Simulation summary

When Zn2HgSSe2 (space group I-4m2) is calculated with PBEsol+D3, the volume is 23.0 Å³ per atom.